Simulation summary

## Ca<sub>3</sub>CdF<sub>8</sub> (Pm-3m)
LDA results
average volume per atom: 13 Å³/atom